According to r²SCAN+rVV10, a-Sb5Se61S34 (remark: a learned potential made the glass) has a density of 3.64 g/cm³.
At the a learned potential level, amorphous Al38Si30Ta25Y7 oxide shows a density of 4.034 g/cm³, a number density of 70.089 atoms/nm³ and a mean coordination of the cations of 4.613.